compound  space group  system  experiment  functional  remark  result
MgLaScZrO  Pmmm  -  -  HSE06 hybrid DFT  -  calculated band gap 0.00 eV
Cs2TlCl3  Immm  (001) plane strained biaxially by -1.5%  -  r2SCAN meta-GGA  -  volume per atom 38.9 Å^3/atom
Ga6Se5S  P3m1  +1.6% uniaxial strain along [1-100]  -  PET-OMAD-S+D3(BJ) (machine-learned potential)  without LO-TO splitting  ω_max(Γ) 324 1/cm
CaGaH5  P2_1  -  -  DD-r2SCANH+SOC  -  calculated band gap 4.29 eV
AlYGaSn  Pmmm  -  -  r2SCAN+rVV10  -  Fermi velocity averaged over the Fermi surface 7.485 10⁵ m/s
CsNaHgS2  I-4m2  -  -  PET-OMat-S (machine-learned potential)  -  Hill shear modulus 9.83 GPa; modulus of elasticity (Hill average) 25.31 GPa; C11 48.17 GPa; C12 9.64 GPa; C13 9.75 GPa; C33 28.99 GPa
moganite (SiO2)  C2/c  (010) biaxial strain, ε∥ = +1.5%, ε⊥ = 0  unstrained SiO2 (amorphous, fused silica): band gap 9.0 eV (298 K)  optB88-vdW  -  calculated band gap 5.72 eV
scheelite-type SrMoO4  I4_1/a  -  -  DD-r2SCANH  -  calculated band gap 6.66 eV